r2SCAN molecular dynamics gives the recoil ejection of N from the surface of GaN(0001), with H on three in four of the top Ga atoms (11.93 eV N recoil perpendicular to and away from the surface, site 2.31 Å below the outermost atom, 4 N–Ga surface bonds, cell area 1.05 nm², 0 K, one run) a restoring force F acting on the recoiling N atom at 50.73 fs of 0.71 eV/Å, a restoring force F acting on the recoiling N atom at 67.12 fs of 0.50 eV/Å and a restoring force F acting on the recoiling N atom at 87.45 fs of 0.18 eV/Å.